Computed values

| Formula | Space group | System | Method | Lowest optical phonon frequency at Γ (imaginary shown as negative) [cm-1] |
|---|---|---|---|---|
| Ba2 In3 Sn1 | Cm, No. 8 | - | PBEsol | 49.29 |
| HgF | I4/mmm | at 4 GPa | HSE06+D3 | 41.39 |
| orthorhombic germanium monosulfide | Pnma, No. 62 | - | optB88-vdW | 42.27 |
| barium hafnium sulfide | Cmmm, No. 65 | - | PET-OMat-S (machine-learned potential) | 38.80 |